First-principles data

trigonal Ac3Bi2Sb in P-3m1, No. 164
functional: DFT-r2SCAN
cell volume per atom: 40.5 Å^3/atom

tetragonal TeO2 in P42/mbc, No. 135
functional: DFT-HSE06
calculated E_gap: 4.90 eV
expt.: TeO2 (amorphous): optical gap = 3.79 eV (UV optical absorption)

hexagonal SrRu6BAs3 in P-6m2, No. 187
functional: DFT-PBE
E_f: -0.17 eV atom⁻¹

CsCl-type LaZn in Pm-3m, No. 221
functional: DFT-r2SCAN
elastic shear modulus: 27 GPa
Young's modulus (Y): 69 GPa